{"compound": "film of Ac(100) on Pb2ZrTiO6(110) [perovskite (100)]", "method": "r²SCAN+rVV10 with HSE06 band edges", "remark": "this method failed a lab check: a barrier's change between two metals on one substrate", "p-type Schottky barrier height [eV]": 3.44}
{"compound": "monoclinic MoO2(10-1)/Zr9S2(101) stack", "method": "r²SCAN+rVV10", "W_sep [J m-2]": 3.62, "shortest interfacial contact distance [angstrom]": 1.99, "contact potential across the interface [eV]": 2.76}